According to PBEsol on HSE06 geometries, the complex formed by a Mg dopant on a Hf site and a Ti dopant on a Hf site in monoclinic HfO2 (charge -1, spin 1/2, about C1 symmetry, nucleus: Hf with 7 O at 2.05 to 2.23 Å, 2.23 Å from the atom with the most spin) (remark: this charge is never the stable one) has a Voronoi spin population of the atom of -0.010 electrons.
At the DFT (r2SCAN) level, the complex formed by a Te monovacancy and a Te monovacancy in sphalerite-type CdTe (charge state +2) (remark: such values missed their lab check, which had only other elements) shows an initial-state shift in Cd 3d core-electron binding energy (ΔCEBE) from its perfect-crystal value, for a single atom 1.4 Å from the defect center of 0.18 eV, an average change in tellurium 3d binding energy from its perfect-crystal value for 2 atoms 3.2 Å from the defect center (initial-state approximation) of 0.27 eV, an initial-state shift in Cd 3d core-electron binding energy (ΔCEBE) from its perfect-crystal value, for a single atom 4.0 Å from the defect center of 0.22 eV, an average change in cadmium 3d binding energy from its perfect-crystal value for 2 atoms 4.4 Å from the defect center (initial-state approximation) of 0.85 eV, an average change in tellurium 3d binding energy from its perfect-crystal value for 2 atoms 4.7 Å from the defect center (initial-state approximation) of 0.76 eV and an average change in cadmium 3d binding energy from its perfect-crystal value for 2 atoms 4.9 Å from the defect center (initial-state approximation) of 0.91 eV.
According to ωB97M-V//r²SCAN+rVV10, the reaction N2H4(g) + H* → N2H3* + H2(g) (exchange with a surface group; the molecule's H atom bonds to the surface group's H atom, and the rest of the molecule stays on the surface) at a surface Ga atom on H/GaN(0001) (0.75 ML H coverage, 1.05 nm² surface cell) (remark: not checked against measurements) has an energy barrier measured from an intermediate of 2.03 eV, a ΔE‡ measured from the infinitely separated reactants of -0.32 eV and a reverse barrier relative to an intermediate state of 1.26 eV.
At the r²SCAN+rVV10 level, a 3-atom Re cluster on bare rutile TiO2(110) (lowest form found, unreacted with the surface) (remark: this method missed its lab check; depends on the slab's thickness) shows an E/atom above the bulk metal of 3.26 eV and a cohesive energy per atom of the adsorbed cluster, including its bonding to the surface, vs. free atoms (positive = bound) of 4.70 eV.
According to rev-vdW-DF2//r²SCAN+rVV10, the etch step *Zr + *OH + HF(g) + H2O(g) → *Zr-F + H2O(g) + H2O(g) (HF turning OH into H2O, with H2O as the proton's relay) on monoclinic ZrO2(-111) hydroxylated with 2.3 terminal and 2.3 bridging OH plus 2.3 H2O per nm² (in-plane cell area of 1.33 nm²) (remark: not checked against measurements) has a ΔE_ads of the co-adsorbed reactant pair (negative if favorable) of -1.56 eV, an energy of reaction for infinitely separated reactants and products of -0.24 eV, a net energy change from separated reactants to separated products at the best site located of -0.47 eV and a final-state energy relative to the separated reactants (products still adsorbed) of -1.93 eV.
At the r²SCAN ΔSCF on r²SCAN+rVV10 geometries level, a C atom (bonded to 2 H, N and C; C-N 1.45 Å, C-C 1.53 Å; one of 2 alike) of intact adsorbed SiH2(NEt2)2 on InGaZnO4 (amorphous, 6.9 surface OH per nm²) (surface coverage 0.43 nm⁻²) (remark: not checked against measurements; one small patch, and a learned potential made the glass; the surface is metastable, as it has a lower form; at best metastable, as a reacted form is lower; a bond of the surface opens) shows a shift in C 1s binding energy relative to C bonded to 2 H, N and C in gas-phase SiH2(NEt2)2 (BDEAS) of -0.95 eV, an initial-state part of the C 1s shift (relative to C bonded to 2 H, N and C in gaseous SiH2(NEt2)2) of -0.18 eV and a final-state (screening) part of the C 1s shift (relative to C bonded to 2 H, N and C in gaseous SiH2(NEt2)2) of -0.77 eV.
At the rev-vdW-DF2 level, an ordered monolayer of the thiol C4H10S (R-SH → RS* + H*, R = butyl, H* on a surface anion) on bare β-Ga2O3(010) (4.37 molecules per nm², 3 per cell) (remark: not checked against measurements; the uncoated surface has a lower, rebuilt form) shows an energy change per molecule on reaction of the gas with the uncoated surface (negative if energy is released) of -2.19 eV and a monolayer formation energy per unit area from the uncoated surface and the gas (negative if favourable) of -9.6 eV/nm².
At the TASK level, a regular Hf atom (as a self-trapping site) near the interface of amorphous HfO2 on amorphous InGaZn4O7 (3.4 Å into the amorphous HfO2 from interface 2, at a site bonded to 6 O) (remark: one site in one model; shallow levels aren't counted) shows a most stable charge state over the full EF range of the a-InGaZn4O7 bandgap of 0.00 e.
According to DD-r²SCAN, interstitial N in wurtzite AlN (P63mc) (net spin 2 μB at charge +1 and 1 μB at charge 0) has a (0/+1) CTL above the VBM of 2.77 eV and a donor ionization energy (0/+1) of 3.88 eV.
According to LAK on r²SCAN geometries, an O atom (bonded to 2 Ga and 1 Zn; 2.42 Å from the defect) at an O vacancy with one H 2.4 Å away (charge -1; as H on metal; the missing O was bonded to 2 Ga and 1 Zn; the metals nearest to the vacant site are Ga at 1.5 Å, Zn at 1.7 Å, Ga at 2.1 Å, Ga at 2.6 Å and Ga at 2.9 Å) in amorphous gallium zinc oxide with an atomic Ga:Zn ratio of 5:1 (remark: such values missed their lab check; a learned potential made the glass; metals trap two of the electrons) has a C_Q (e²qQ/h) of ¹⁷O of 5.09 MHz.
According to PBEsol (partly with r²SCAN force constants) + T-matrix and Boltzmann transport, a Mn dopant on a C site in 4H-SiC (4H structure, Mn relaxed from the quasi-cubic C site to an interstitial-like position next to the vacancy, defect charge +1, 2 unpaired spins, no electron-phonon scattering, defect density 1e20 cm^-3, orientationally averaged) (remark: the same calculation in r2SCAN missed its lab check on dopants that give free carriers; the defect's scattering is probably a little low; leaves out scattering by the defect's spin or reorientation; from a small supercell, whose images affect the defect strongly) has a lattice thermal conductivity (T = 300 K, boundary mean free path Λb = 20 nm) of 21.2 W/(m·K), a lattice thermal conductivity (T = 300 K, boundary mean free path Λb = 100 nm) of 38.9 W/(m·K) and a lattice thermal conductivity (T = 300 K, boundary mean free path Λb = 1000 nm) of 62.8 W/(m·K).
According to r²SCAN+rVV10, the band of the bend of GeH bonded to three Si (2 modes per cell) at the reacting site after the step O-H* + HfCl4 → O-HfCl3* + HCl on Si0.5Ge0.5(100) dimer row with OH on Si and H on Ge in every dimer, alternating side to side (simulation cell of 1.2 nm²) (remark: one random arrangement of the alloy; the product may have lower forms) has a harmonic vibrational frequency of the band's lowest mode of 553 cm^-1 and a harmonic wave number of the uppermost mode in the band of 564 cm^-1.
At the PBEsol + Kubo-Greenwood level, a-Ti60Al15C25 (static configuration from a melt quench) (remark: the same calculation in r2SCAN missed its lab check on glasses; some light atoms bonded to each other; a learned potential made the glass) shows a ρ(T → 0) of 205 uOhm cm.
At the DFT (r2SCAN) level, near-interfacial V_O in model 2 of an amorphous HfO2/SiO2 bilayer, both layers amorphous (1.8 Å into the amorphous HfO2 from interface 1, total charge 0, reaction: among the atoms of the O vacancy + H2, a step that breaks Hf-O, Hf-O, Hf-H, Hf-H, Hf-O and Hf-O and forms Hf-H, Hf-H, Hf-O and Hf-H) (remark: one path at one site in one model; a more direct path may be much lower; not checked against measurements) shows a transition-state energy relative to the isolated neutral site and gas-phase H2 of -0.52 eV.
According to rev-vdW-DF2//r²SCAN+rVV10, a neutral S atom on Si's site in Br-terminated Si(001)-(2×1) (surface supercell of 2.36 nm²) (remark: r2SCAN+rVV10 missed its lab check; includes a rearrangement of the surface) has an E(layer 3, under a dimer row) − E(layer 9) of -0.25 eV.
According to PW6B95-D3(BJ)//ωB97X-D3(BJ), the gas-phase protolysis Ti(CH3CH(CH3)O)4 + N2H4 → Ti(CH3CH(CH3)O)3(NH2NH) + CH3CH(CH3)OH (remark: the same calculation in ωB97M-V missed its lab check on transition metals' reaction enthalpies) has a molar reaction enthalpy ΔrH at T = 298 K of 45.0 kJ mol⁻¹.